With harmonic transition-state theory on optB88-vdW//rev-vdW-DF2, we obtain for H2O2(ads) → OOH(ads) + H(ads) on Mo(110) at a CO precoverage of 12.5 nm⁻² (cell cross-section 1.12 nm^2) (remark: the same calculation in rev-vdW-DF2 missed its lab check on clean surfaces' barriers; the barrier may be far too high, as the path may not begin at the reactant's lowest pose; any barrier to entering the layer is left out; only an estimate, as no saddle converged; may be too fast, as any rise to the separated fragments isn't counted; a reactant or product has no intact minimum) a log10 of the reactive uptake coefficient at 300 °C, excluding site blocking by the layer of -4.9.
Calculations on the step SiH(CH3)3* → Si(CH3)3* + H* on hfac-precovered Ru(0001) (1.3 hfac/nm²) (1.59 nm² cell, hfac: hexafluoroacetylacetonate) with harmonic transition-state theory on optB88-vdW//rev-vdW-DF2 (remark: the same calculation in rev-vdW-DF2 missed its lab check on clean surfaces' barriers; any barrier to entering the layer is left out; no saddle was found on the path; may be too fast, as any rise to the separated fragments isn't counted) yield a log10 of the reactive uptake coefficient at 300 °C, excluding site blocking by the layer of 0.0.
With harmonic transition-state theory on optB88-vdW//rev-vdW-DF2, we obtain for the reaction Ir(C2H4)2(Cp)* → Ir(C2H4)(Cp)* + C2H4* on Ir(211) precovered with 7.7 CO per nm² (1.82 nm² cell) (remark: the same calculation in rev-vdW-DF2 missed its lab check on clean surfaces' barriers; any barrier to entering the layer is left out; may be too fast, as any rise to the separated fragments isn't counted) a log10 of the reactive uptake coefficient at 300 °C, excluding site blocking by the layer of 0.0.
With harmonic transition-state theory on r²SCAN+rVV10//rev-vdW-DF2, we obtain for Si2H6(ads) → 2 SiH3(ads) on Rh(211) with 5.6 preadsorbed Cl atoms per nm² (cell cross-section 1.07 nm^2) (remark: the same calculation in rev-vdW-DF2 missed its lab check on clean surfaces' barriers; the path may rise further; any barrier to entering the layer is left out; only an estimate, as no saddle converged; the slab's lower magnetic state isn't used) a log10 of the reactive uptake coefficient at 300 °C, excluding site blocking by the layer of -0.3.
Calculations on the reaction AlH3(N(CH3)3)* → AlH3* + N(CH3)3* on Al-terminated θ-CuAl2(001) precovered with 2.2 Me-amd per nm² (1.83 nm² cell, Me-amd: N,N'-dimethylacetamidinate) with harmonic transition-state theory on RPBE//rev-vdW-DF2 (remark: the layer has a lower arrangement that the search missed; the layer rearranges into a higher form than its reference, and a lower one may exist; no saddle, and the path may rise further; may be too fast, as any rise to the separated fragments isn't counted) yield a log10 of the reactive uptake coefficient at 300 °C, excluding site blocking by the layer of -19.3.
Calculations on the reaction SiH2I2* → SiH2I* + I* on Co/Si-terminated CoSi(100) precovered with 5.1 I per nm² (1.17 nm² cell) with harmonic transition-state theory on optB88-vdW//rev-vdW-DF2 (remark: the same calculation in rev-vdW-DF2 missed its lab check on clean surfaces' barriers; the layer rearranges into a higher form than its reference, and a lower one may exist; the search may have missed a lower arrangement of the layer; any barrier to entering the layer is left out; only an estimate, as no saddle converged) yield a log10 of the reactive uptake coefficient at 300 °C, excluding site blocking by the layer of -14.0.
Calculations on the splitting of surface-bound SiH2Cl2 into adsorbed SiHCl2 and one hydrogen adatom on the silicon-terminated (10-12) face of TaSi2 precovered with 7.9 bromine atoms per square nanometer (cell cross-section 1.53 nm^2) with harmonic transition-state theory on rev-vdW-DF2 (remark: this method missed its lab check on clean surfaces' barriers; the layer has a lower arrangement that the search missed; the surface itself rearranges; the layer rearranges into a higher form than its reference, and a lower one may exist; may include a further rebuilding of the surface; the barrier may be far too high, as the top wasn't joined to the reactant; no saddle, as the path falls straight to the products) yield a log10 of the reactive uptake coefficient at 300 °C, excluding site blocking by the layer of -15.9.
Calculations on Al(CH3)2Cl* → Al(CH3)2* + Cl* on Al-precovered Al/Ir-terminated IrAl(110) (3.9 Al/nm²) (cell cross-section 1.02 nm^2) with harmonic transition-state theory on r²SCAN+rVV10//rev-vdW-DF2 (remark: the same calculation in rev-vdW-DF2 missed its lab check on clean surfaces' barriers; may be too fast, as any rise to the separated fragments isn't counted) yield a log₁₀ of the surface reaction probability per collision from the gas phase at 300 °C of 0.0.